r²SCAN run on monoclinic HfO2 (P21/c), Mo on Hf's site, net spin 0 μB at charge +2 and 1 μB at charge +1 (remark: such barriers missed their lab check, and real ones can be far lower) finished: Marcus electron-capture barrier, q = +2 = 1.62 eV
ωB97M-V/SMD//B3LYP-D4 with no outer waters run on [Ga(C3H6NO3)(H2O)4]²⁺ complex in water, octahedral, singlet, ligand bound by 1 amine N and 1 carboxyl O, protonated at alcohol O; ligand, in any protonation state: L-serinate finished: Ga–O(carboxyl) Wiberg bond index = 0.48, Ga–N(amine) Wiberg bond index = 0.44, smallest Wiberg bond order among the Ga–OH2 bonds = 0.37, max. WBI(Ga–OH2) = 0.40
scalar-relativistic LDA run on isolated neutral Zn–Hf atom pair, lowest electronic state found, relative to the separate atoms (remark: not checked against measurements; lacks spin-orbit coupling, which matters here) finished: interaction energy at a separation of 1 Å = 153.8 eV, interaction energy at a separation of 1.1 Å = 96.37 eV, interaction energy at a separation of 1.2 Å = 61.06 eV, interaction energy at a separation of 1.3 Å = 39.12 eV, interaction energy at a separation of 1.4 Å = 25.41 eV, interaction energy at a separation of 1.5 Å = 16.70 eV
LAK on r²SCAN geometries run on a-InZnO (In:Zn = 1:3), O atom (neighbours Zn at 1.97 Å (which has 4 O), Zn at 2.05 Å (4 O), In at 2.15 Å (4 O), In at 2.21 Å (6 O); 3.51 Å from the defect) at an O vacancy (charge +1; the missing O was bonded to 1 In and 3 Zn; nearest metals In at 1.9 Å, Zn at 2.0 Å, Zn at 2.1 Å, Zn at 2.3 Å and Zn at 3.4 Å) (remark: not checked against measurements; a learned potential made the glass; it may ionize in a larger cell; this form is never the stable one in HSE06) finished: isotropic component of the ¹⁷O hyperfine tensor = -30.2 MHz, principal ¹⁷O hyperfine coupling constant of smallest magnitude = -23.6 MHz, intermediate-magnitude ¹⁷O A-tensor principal component = -23.8 MHz, principal ¹⁷O hyperfine coupling constant of largest magnitude = -43.3 MHz
r²SCAN + a Boltzmann size-effect model run on Sc2RuIn (P4/mmm), (111) top surface, current along [1-10], single crystal with fully diffuse surfaces (remark: not checked against measurements; its bulk resistivity comes from a calculation that missed its lab check) finished: square-wire resistivity at 295 K and 5 nm linewidth = 72.8 μΩ·cm, square-wire resistivity at 295 K and 10 nm linewidth = 45.1 μΩ·cm, square-wire resistivity at 295 K and 20 nm linewidth = 30.9 μΩ·cm
PBE0-D3(BJ) run on gaseous Al(CH3CH(CH2)CH3)2F finished: center-to-ligand Al-C distance = 1.959 Å, center-to-ligand Al-F distance = 1.663 Å, IAO atomic charge at the Al center = 1.29 e, central-atom Al net charge from Bader charge analysis = 2.35 e
HSE06 (partly with r²SCAN force constants) + T-matrix and Boltzmann transport run on cubic boron monoarsenide (F-43m), Ti_{B} center, neutral, 1 unpaired electron, Ti relaxed off the site, like an interstitial beside a vacancy (remark: the same calculation in r2SCAN missed its lab check; leaves out scattering by the defect's spin or reorientation; rough, as it's largely extrapolated to long waves; rough, as its electronic state depends on the k-points) finished: κph (T = 300 K, n_def = 1 × 10²¹ cm⁻³) = 30.3 W/mK
HSE06 run on Se-site substitutional OH in a single layer of GaSe in vacuum (remark: such values missed their lab check) finished: (0/+) donor level above the valence band = 1.64 eV, (0/+) donor level below the conduction band = 1.21 eV, vacuum-referenced (+1/0) charge transition level = -4.67 eV, (−/0) acceptor level above the valence band = 1.93 eV, (−/0) acceptor level below the conduction band = 0.92 eV, vacuum-referenced (0/-1) charge transition level = -4.38 eV
r²SCAN+rVV10 run on bare β-Si3N4(0001), surface Si atom (bonded to 3 N, and to N of the adsorbate; 0.1 Å below the adsorbate-free surface's top heavy atom) beside the adsorbed product of the step SiMe3(NMe2) → SiMe3* + NMe2*, coverage 0.67 per nm² (remark: the surface is metastable, as it has a lower form; the product may have lower forms) finished: smallest bond length d(Si–N) = 1.74 Å, longest Si-N bond distance = 1.80 Å, surface–adsorbate Si–N bond length = 1.70 Å
r²SCAN run on ruthenium monoaluminide (Pm-3m), Fe impurity, rich limits set by the pure elements or spontaneous vacancies, ignoring other compounds (remark: this method missed its lab check; this route is in doubt) finished: equilibrium activation energy for diffusion by the Ru vacancy mechanism, relative to its most stable site (Ru-rich limit) = 4.58 eV, Q (V_Al mechanism, equilibrium, Ru-rich, from the most stable site) = 6.25 eV, Q (V_Ru mechanism, equilibrium, Al-rich, from the most stable site) = 2.57 eV, equilibrium activation energy for diffusion by the Al vacancy mechanism, relative to its most stable site (Al-rich limit) = 9.94 eV
optB88-vdW//r²SCAN+rVV10 run on bare Ru(0001), reaction [C4H9S]* + RuCp2 → C5H5* + [C4H9S]Ru(C5H5) (RuCp2 = bis(cyclopentadienyl)ruthenium) at a full inhibitor layer of butanethiol (bound by BuSH → C4H9S* + ½ H2; 5.7 per nm²), 1.57 nm² cell (remark: not checked against measurements; a higher saddle may lie on the way; an inhibitor lifts off the surface, over an unknown barrier; from a constrained structure, not a true saddle; includes a rearrangement of the surface; the top may be a constrained point on the way into the layer) finished: ETS relative to the separated reactants = 3.70 eV, activation barrier from the adsorbed state = 4.46 eV
LAK on r²SCAN geometries run on amorphous InGaZnO4 (cooled at 3 K/ps), Ga atom (bonded to 4 O; 3.63 Å from the defect) at an O vacancy (charge 0; the missing O was bonded to 1 In and 2 Ga; nearest metals Ga at 1.7 Å, In at 1.9 Å, Ga at 2.4 Å, In at 3.3 Å and Ga at 3.4 Å) (remark: such values missed their lab check; a learned potential made the glass) finished: ⁷¹Ga quadrupole coupling C_Q (eQV_zz/h) = 18.3 MHz
PW6B95-D3(BJ)//ωB97X-D3(BJ) run on gas-phase reaction HfCpCl3 + Si(OH)(CH3)(OSiH3)2 → Hf(OSi(CH3)(OSiH3)2)CpCl2 + HCl, second reactant: a molecular model of a silanol beside a methyl; surface modeled: a low-k organosilicate (remark: not checked against measurements; the saddle lies below the separated products) finished: activation enthalpy ΔH‡ at 298 K for the singlet pathway from isolated reactants = -16.5 kJ/mol
r²SCAN+rVV10 run on O-vacancy defect near the interface between Si4O5N2 and Si(001), 0.3 Å into the amorphous Si4O5N2 from interface 1, total charge 0, reaction: Si-Si + NH3 → Si-NH2 + H-Si (remark: one path at one site in one model; an end point may not be fully relaxed; more than one step, with one saddle converged; not checked against measurements) finished: activation barrier in the forward direction = 2.04 eV, back-reaction barrier, Eb,rev = 2.71 eV
r²SCAN run on single H trapped at an O vacancy in amorphous In–Ga–O with an In:Ga cation ratio of 1:2, charge +1, with H bonded to Ga at 1.70 Å, Ga at 1.79 Å, and 2.54 Å from the nearest O (remark: a learned potential made the glass; this method's wavenumbers just missed their lab check) finished: highest-frequency H vibrational mode (harmonic) = 1514 cm^-1, net Bader charge of H = -0.50 e
DD-PBE0 run on interstitial O2 molecule in a-InGaO with In:Ga = 2:1, at a site beside a void where it rests at charge 0 as a triplet O2 molecule, with O bonded to In at 2.62 Å, and O bonded to no metal (remark: a learned potential made the glass; not checked against measurements, and a related check on crystals missed; one site in one model) finished: (2−/0) transition level below the conduction band = 0.72 eV, (−/0) acceptor level below the conduction band = 0.89 eV, (2−/−) double acceptor level below the conduction band = 0.55 eV
HSE06 ΔSCF on r²SCAN+rVV10 geometries run on Si(100)-(2×1), with one Cl on each dimer atom, C atom (in C4H10AlO; bonded to 3 H and C; one of 2 alike) of reacted AlMe2(OiPr) (split into C4H10AlClO (with Cl from the slab, with no bond to the surface) and CH3 (on Si)), coverage 0.85 per nm² (remark: not checked against measurements; other products may be lower) finished: C 1s core-level shift (CLS) referenced to the C atom with 3 H and one C as neighbors in an isolated AlMe2(OiPr) molecule = -0.84 eV
ωB97M-V//ωB97X-D3(BJ) run on reaction MgF(OH)⁺(g) → MgF⁺(g) + OH(g) (remark: not checked against measurements) finished: dissociation energy (T = 0 K) = 1.60 eV
rev-vdW-DF2 on r²SCAN+rVV10 geometries run on one Pb atom on suspended graphene containing a single C vacancy (remark: not checked against measurements) finished: activation energy for penetration of the sheet from the site where it lands = 5.95 eV
PBEsol run on noncentrosymmetric orthorhombic Pca2₁ polymorph of ZrO2, (111) film at -1% biaxial strain, single domain, axis 1 the long one and 3 along the polarization as counted from fluorite (remark: not checked against measurements) finished: stiffness coefficient C44 = 84 GPa, stiffness coefficient C55 = 91 GPa, stiffness coefficient C66 = 127 GPa
r²SCAN run on amorphous In-Ga-Zn-O (In:Ga:Zn = 1:2:1), Ga atom (bonded to 5 O; 2.99 Å from the defect) at an O vacancy holding two H (charge 0; as two H on metals; the missing O was bonded to 1 Ga and 3 Zn; nearest metals Zn at 1.7 Å, Zn at 1.9 Å, Zn at 1.9 Å, Ga at 2.4 Å and In at 3.5 Å) (remark: not checked against measurements; a learned potential made the glass; includes a lasting rearrangement of the glass; with the core hole its sign may differ) finished: initial-state Ga 1s core-level binding energy shift relative to the Ga average in the defect-free film = -0.24 eV, initial-state ΔBE(Ga 1s) vs. the same atom without the defect = -0.21 eV
r²SCAN+rVV10 run on 4H-SiC(0001), with one H on each top Si atom, after replacing 12.2 H per nm² by F, reaction H(surface) + HF(g) → F(surface) + H2(g), 0.98 nm² cell (remark: this method missed its lab check on metals; a rebuilt layer, which a real surface needn't reach; on the hexagonally stacked one of this polytype's two terraces) finished: average ΔE of reaction over the coverage range from zero to the present coverage = -1.37 eV, coverage-averaged reaction energy, 9.2 nm⁻² → this coverage = -1.31 eV
ωB97M-V//ωB97X-D3(BJ) run on F⁻ + AlFBr dissociation channel of isolated AlF2Br⁻ (remark: not checked against measurements) finished: dissociation energy (T = 0 K) = 4.33 eV
r²SCAN ΔSCF on HSE06 geometries run on HfO2/SiO2 gate stack on Si(001), O atom (bonded to 2 Si at 1.60 to 1.70 Å with an angle of 152°; 2.3 Å from the defect's centre; 1.0 Å into the amorphous SiO2 from the Si/SiO2 interface at the channel's upper face) at interstitial H (charge -1; 0.9 Å into the amorphous SiO2 from the Si/SiO2 interface at the channel's upper face) in a stack (remark: atoms' shifts narrowly missed their lab check; one small model of the interface) finished: O 1s core-level shift relative to the same atom in the defect-free structure = -1.04 eV